DFT results

When Sr2BiNbO6 [P1] is calculated with DFT-r2SCAN, the theoretical band gap is 3.6 eV.
We ran DFT-HSE06 on monoclinic Nb₂O₅ [P2/m, monoclinic] and found that its theoretical band gap is 3.2 eV. In the lab, Nb2O5 (phase not stated) shows a band gap of 3.4 eV (n-type).
We ran DFT-r2SCAN on monoclinic AlBaH₅ [P2₁, monoclinic] and found that its theoretical band gap is 3.8 eV.
We ran DFT-HSE06 on orthorhombic In₃TlBr₄ [Amm2, orthorhombic] and found that its theoretical band gap is 1.8 eV.
When tetragonal LaTe₂ [P4/nmm, tetragonal] is calculated with r2SCAN+rVV10, the theoretical band gap is 0.0 eV.
When monoclinic HgBiSbS₄ [Cm, monoclinic] is calculated with r2SCAN+rVV10, the theoretical band gap is 1.1 eV.
We ran DFT-HSE06 on Cs4BaSb2 [R3m] and found that its theoretical band gap is 1.1 eV.
When trigonal CoMgNaH₆ [P3m1, trigonal] is calculated with DFT-r2SCAN, the theoretical band gap is 2.6 eV.
When rhombohedral GaCaCl₃ [R3c, rhombohedral] is calculated with G0W0 with spin-orbit coupling, the theoretical band gap is 6.5 eV.
We ran DFT-HSE06 on orthorhombic MgNa₂F₄ [Pbam, orthorhombic] and found that its theoretical band gap is 8.9 eV.
We ran DFT-r2SCAN on Hf4Sn3B4 [P-6m2] and found that its theoretical band gap is 0.0 eV.
We ran GW (G0W0@r2SCAN) on LiCl3 [C2/m] (start: r²SCAN) and found that its theoretical band gap is 4.5 eV.
When monoclinic LiPO₃ [Cc, monoclinic] is calculated with DFT-r2SCAN, the theoretical band gap is 6.5 eV.
We ran r2SCAN+rVV10 on triclinic Zr₂Sc₂OSe₆ [P-1, triclinic] and found that its theoretical band gap is 0.9 eV.
When LiIrS2 [Pnma] is calculated with DFT-r2SCAN, the theoretical band gap is 1.1 eV.
We ran DFT-HSE06 on monoclinic ScSF [C2/m, monoclinic] and found that its theoretical band gap is 2.6 eV.